First-principles data

Task: estimate the PET-OMat-S (machine-learned potential) result for a Pt_{Rh}× center in PtRhGe (F-43m) (pure-element reservoirs, 24-atom supercell).
Answer: formation energy 0.0 eV

Task: estimate the MACE-MPA-0 (machine-learned potential) result for a V_{Ga}× center in Ga2Zn3Sr (P6/mmm) (pure-element reservoirs, 36-atom supercell).
Answer: formation energy 0.3 eV